Calculated properties

## wurtzite AlN in P63mc, Ca on Al's site next to Hf on Al's site, charge -1, spin 1/2, about C1 symmetry, nucleus: Al with 4 N at 1.80 to 1.91 Å, 5.44 Å from the atom with the most spin
r2SCAN on HSE06 geometries results
remark: the isotropic part lacks core polarization
a_iso(²⁷Al): 31.7 MHz
b(²⁷Al) = (A_∥ − A_iso)/2: 1.26 MHz

## θ-Al2O3 in C2/m, F on O's site next to Mg on Al's site, charge -1, spin 1/2, on the O site with 3 Al at a mean 1.83 Å and the Al site with 6 O at a mean 1.93 Å, about C1 symmetry, nucleus: Al with 6 O at 1.78 to 2.04 Å, 3.23 Å from the atom with the most spin
DFT-HSE06 results
remark: this charge is never the stable one; the isotropic part lacks core polarization
a_iso(²⁷Al): 75.5 MHz
b(²⁷Al) = (A_∥ − A_iso)/2: 2.69 MHz